Simulation summary

CaAg2VO4 in P1 by r2SCAN+U => net magnetization 0.00 μ_B/atom
Y5Fe4CoB5 in P4/n by DFT-r2SCAN (remark: the magnetic order is undecided) => net magnetization 0.42 μ_B/atom
CuVO3 in Im-3 by r2SCAN+U => net magnetization 0.00 μ_B/atom
MnAl4N5 in I-4 by DFT-r2SCAN (remark: the magnetic order is undecided) => net magnetization 0.40 μ_B/atom
GaSi3 in Cmce by DFT-r2SCAN => net magnetization 0.00 μ_B/atom
Zr2TaTc2C3 in I4/mmm by DFT-r2SCAN => net magnetization 0.00 μ_B/atom
YCoSbO6 in P-1 by r2SCAN+U+rVV10 => net magnetization 0.00 μ_B/atom
Mg2CrBi in Cmmm by r2SCAN+rVV10 => net magnetization 0.00 μ_B/atom
CuMgCdInSe4 in I-4 by r2SCAN+rVV10 => net magnetization 0.00 μ_B/atom
ZrMn2Be3 in P6/mmm by DFT-r2SCAN => net magnetization 0.00 μ_B/atom
wurtzite AlP in P63mc by r2SCAN+rVV10 => net magnetization 0.00 μ_B/atom
TaIr in P21/m by DFT-r2SCAN => net magnetization 0.00 μ_B/atom